hydroxylated α-Al2O3(0001) surface with 15.3 bridging OH groups per nm², N atom (in C10H24MoN3; bonded to C and Mo; accepting an H bond from O; one of 2 alike) of the adsorbed product of the step O-H* + Mo(NtBu)2(NMe2)2 → O-Mo(NtBu)2(NMe2)* + HNMe2, coverage 0.73 per nm² by PBEsol ΔSCF on r2SCAN+rVV10 geometries (remark: not checked against measurements; the product may have lower forms) => core-level N 1s binding-energy shift (relative to N bonded to C and Mo in gaseous Mo(NtBu)2(NMe2)2) -0.53 eV
bare Ru(0001), reaction Ru(tmm)(CO)3 → C7H5O3Ru* + H* (by C-H scission; Ru(tmm)(CO)3 = tricarbonyl(trimethylenemethane)ruthenium) at a full inhibitor layer of thiophene (bound by thiophene → C4H4S*; 2.5 per nm²), less one molecule per cell,, 1.57 nm² cell, gas at 10 Pa by transition-state theory on rev-vdW-DF2//r2SCAN+rVV10 (remark: not checked against measurements; from a constrained structure, not a true saddle; the rate leaves out the wait in a deeper state, so may be far too fast; the top may be a constrained point on the way into the layer; with estimated vibrations) => log10 of the net rate per site in s⁻¹ at 150 °C, ignoring competing reactions 2.6, log10 of the net rate per site in s⁻¹ at 250 °C, ignoring competing reactions 1.9, log10 of the net rate per site in s⁻¹ at 350 °C, ignoring competing reactions 1.5
the reaction CH3NCH2* → CH3NCH* + H* on Si-terminated hexagonal MoSi2(10-11) by harmonic transition-state theory on rev-vdW-DF2 (remark: this method missed its lab check on barriers) => log10 kf(200 °C) in s⁻¹ 4.3, log10 kf(300 °C) in s⁻¹ 5.9, log10 kf(400 °C) in s⁻¹ 7.0, log10 of the reverse rate constant in s⁻¹ at 300 °C, per site at unit coverages 3.5, log10 of the reactive sticking probability at 300 °C 0.0
W(110) (clean surface), B atom (bonded to 4 H and B, and to 2 W of the surface) of intact adsorbed B2H6, coverage 0.88 per nm² by PBEsol ΔSCF on r2SCAN+rVV10 geometries (remark: its lab check passed, but had no case like this; partly dissociated, with a bond stretched by over 18%; at best metastable, as a reacted form is lower) => binding energy Eb of the boron 1s level with respect to the Fermi energy after calibration to one experimental line 190.61 eV
O vacancy near the interface of orthorhombic Hf0.5Zr0.5O2(100) on amorphous SiO2, 3.0 Å into the orthorhombic Hf0.5Zr0.5O2 from interface 2, at a site bonded to 2 Hf + 1 Zr by HSE06 hybrid DFT (remark: one site in one model; not converged with the cell's size; this method missed its lab check) => vertical level above valence band of orthorhombic Hf0.5Zr0.5O2 (charge +1 to 0) 5.49 eV, ionic relaxation energy in charge state 0 after a vertical transition from charge state +1 0.90 eV, vertical level above valence band of orthorhombic Hf0.5Zr0.5O2 (charge 0 to +1) 3.43 eV, ionic relaxation energy in charge state +1 after a vertical transition from charge state 0 1.15 eV, 1D configuration coordinate offset ΔQ, charge states +1/0 4.0 amu^½ Å
bare ZrO2(-111) in the monoclinic phase, reaction HfCl4 → HfCl3* + Cl* (dissociative adsorption), 1.33 nm² cell by RPBE//r2SCAN+rVV10 (remark: r2SCAN+rVV10 missed its lab check on barriers; a lower path may exist) => activation barrier relative to the adsorbed state 0.59 eV, TS energy vs. separated reactants -0.42 eV, Ea,rev 0.47 eV
bare Cu(111) slab, reaction [C6H6N]* + Hf(OtBu)4 → OtBu* + [C6H6N]Hf(OtBu)3 (Hf(OtBu)4 = tetrakis(tert-butoxo)hafnium) at a full inhibitor layer of aniline (bound by aniline → C6H6N* + ½ H2; 5.4 per nm²), less one molecule per cell,, 1.48 nm² cell by r2SCAN+rVV10 (remark: a surface atom is drawn up, over an unknown barrier; an inhibitor lifts off the surface, over an unknown barrier; an unconfirmed saddle) => Bader charge of the reacting Cu atom at the transition state 0.75 e, Bader charge of the reacting N atom at the transition state -1.32 e, Bader charge of the reacting Hf atom at the transition state 2.59 e, Bader charge of the reacting O atom at the transition state -1.21 e
isolated neutral Cd–La atom pair, lowest electronic state found, the interaction energy over the bare nuclei's repulsion by scalar-relativistic r2SCAN (remark: not checked against measurements; r2SCAN's free La atom has a configuration that isn't the lowest in CCSD(T)) => screening function φ(1.1 Å) 0.00508, screening function φ(1.2 Å) 0.00363, screening function φ(1.3 Å) 0.00264, screening function φ(1.4 Å) 0.00194, screening function φ(1.5 Å) 0.00145, screening function φ(1.6 Å) 0.00108
isolated neutral F–S atom pair, lowest electronic state found, classical scattering by the repulsive part of the potential, by centre-of-mass energy by scalar-relativistic MP2 (remark: not checked against measurements) => momentum-transfer cross section at 100 eV 2.05 Å², momentum-transfer cross section at 300 eV 1.23 Å², momentum-transfer cross section at 1000 eV 0.526 Å², momentum-transfer cross section at 3000 eV 0.210 Å²
polar orthorhombic HfO2 with both Si substitution (3.12% of cation sites) and uncompensated O-site vacancies (3.12% of O sites), stress-free, one quasi-random Hf31SiO62 cell, uniform polarization reversal with the polar and spacer layers swapping roles by HSE06 on r2SCAN+rVV10 geometries (remark: not checked against measurements) => polarization switching barrier 63.1 meV per formula unit
F_O defect in a-In-Ga-Zn-O with a cation ratio of In:Ga:Zn = 4:1:1 by HSE06 hybrid DFT (remark: a learned potential made the glass; not checked against measurements; some sites trap no further electrons; some of its traps are shallow in r2SCAN, and may ionise in a larger cell) => transition energy E(+1/-1), standard deviation over sites 0.37 eV
atomic Rh adsorbed on Rh(111) precovered with 9.9 AlF per nm², 1.01 nm² cell by rev-vdW-DF2 => net Bader charge of the adsorbate -1.60 e, ΔWF on adsorption 0.19 eV, wavenumber of the stiffest harmonic adsorbate mode 172 cm-1
aqueous-phase [Cu(HPO4)(H2O)4], square pyramidal, doublet, ligand bound by 1 phosphoryl O, protonated at phosphoryl O; ligand, in any protonation state: phosphate by B3LYP-D4/C-PCM with 12 explicit outer waters => mean coordination bond length ⟨Cu–O(phosphoryl)⟩ 1.941 Å, average Cu–OH₂ bond length 2.097 Å, number of H-bonds donated to outer-shell waters 7, number of HOH···solute hydrogen bonds from the outer waters 6
CH2NH2* → CHNH2* + H* on the Si-terminated tetragonal WSi2(112) surface by RPBE//rev-vdW-DF2 (remark: the barrier may be too low, as DFT didn't follow the whole path) => ETS − EIS, with the adsorbed reactant as initial state 1.23 eV
amorphous multicomponent oxide with In, Ga and Zn cations in a mole ratio of 1:4:1, Ga atom (neighbours O at 1.86, 1.91, 1.92 and 2.13 Å; H at 1.83 Å; nearest metal Ga at 3.00 Å; 1.83 Å from the defect) with the most spin in its sphere at an O vacancy holding two H (charge +1; as H2; the missing O was bonded to 1 In and 2 Ga; nearest metals Ga at 2.1 Å, In at 2.5 Å, Ga at 2.6 Å, Ga at 2.9 Å and Ga at 3.4 Å) by HSE06 on r2SCAN geometries (remark: not checked against measurements; a learned potential made the glass; this method's Ga and In couplings were 30 to 70% too small in two measured radicals; the isotropic part lacks core polarization; this form is never the stable one in HSE06) => ⁶⁹Ga Fermi-contact hyperfine constant 1434 MHz, ⁶⁹Ga principal hyperfine coupling (smallest in magnitude) 1371 MHz, intermediate-magnitude principal value of the ⁶⁹Ga hyperfine tensor 1373 MHz, principal ⁶⁹Ga HFCC (largest in magnitude) 1559 MHz
gas-phase dissociation HNiPr2 → NHiPr + iPr, parent molecule: diisopropylamine by B2GP-PLYP-D3(BJ)//ωB97X-D3(BJ) (remark: not checked against measurements) => bond dissociation energy at 0 K 3.33 eV
epitaxial Pd film lattice-matched in plane to the bare ZrN(100) substrate by RPBE (remark: the same calculation in r2SCAN+rVV10 missed its lab check on wetting; this method wrongly makes the bulk metal magnetic) => formation energy per atom of monolayer 1 relative to the unstrained bulk metal (negative = wetting) 0.37 eV, ΔE per atom for adding monolayer 2 from unstrained bulk metal -0.13 eV, ΔE per atom for adding monolayer 3 from unstrained bulk metal 0.06 eV, Δγ for the first monolayer, bulk-metal reference 0.57 J m-2
HCN adsorbed on the (100) facet of RuAl with Al as the terminating layer by r2SCAN+rVV10//rev-vdW-DF2 (remark: the same calculation in rev-vdW-DF2 missed its lab check) => ΔE_ads (negative for stable adsorption) -1.64 eV, formation energy taking CH4(g), NH3(g) and H2(g) as reference states 1.94 eV
Ti2AlN (space group P6_3/mmc), ruthenium diffusing by the vacancy mechanism, on Al's site, paired with a vacancy of Al by r2SCAN meta-GGA (remark: not checked against measurements) => Eb(solute–vacancy), with Eb > 0 for attraction 0.04 eV
bridged organosilica glass (SiCOH) with 25% CH2 and 75% O bridges (simulated as Si32C16O48H32), reaction Si-O + H2O → Si-OH + H-O of one molecule with one Si-O bond, at one 1.64 Å bond picked as typical, with the attacked Si bonded to 2 O and 2 C, and the leaving O to 2 Si at an angle of 131° to the bond, with the molecule beside it, before it reacts by r2SCAN+rVV10 (remark: the glass is a bond-switching model) => separation between the Si under attack and the departing O 1.64 Å, Si(attacked)–O(molecule) distance 5.32 Å, distance of the transferred hydrogen atom from the molecule's oxygen atom 0.97 Å, O(leaving)–H(transferred) distance 5.92 Å
the gas-phase reaction HfF4(thf) → HfF4 + THF, thf: tetrahydrofuran by PBE0-D3(BJ) (remark: not checked against measurements) => BDE_298 89.5 kJ/mol, reaction entropy at 298 K and 1 bar 142 J/(mol K)
Ir (single atom) / free-standing pristine 1L 1H-NbS2 by rev-vdW-DF2 (remark: the same calculation in r2SCAN+rVV10 missed its lab check) => E_bind at the most favourable binding site, free-atom reference, positive when bound 6.87 eV, energy at the top of the pass-through barrier, relative to the atom far from the sheet -3.95 eV, relative energy of the deepest site (zero: Ir atom in its bulk) 0.84 eV, energy of the penetration transition state referenced to bulk Ir 3.76 eV
aqueous-phase [WO2Cl(OH)(H2O)2], distorted octahedral, singlet by B3LYP-D4/C-PCM with no outer waters => W–Cl bond length 2.411 Å, bond distance between tungsten and the oxo oxygen 1.729 Å, d(W–OH) 1.920 Å, d_min(W–OH2) 2.317 Å, d_max(W–OH2) 2.344 Å
breaking of the Si-O bond in a cluster model of SiO2, Si(OH)2F-OSiH3, by HF with H3O⁺ participation in the aqueous phase, 3 further explicit waters, etchant at 1 mol/L, its parts already together, associative path by DLPNO-CCSD(T)/CBS//B3LYP-D4 plus ωB97M-V/SMD solvation (remark: this method missed its lab check) => effective activation Gibbs energy at 25 °C (maximum rise above the lowest preceding minimum, reactants included) 60.2 kJ/mol, log10 of the Eyring rate constant per bond (s⁻¹) at 25 °C and 1 M preassociated etchant 2.2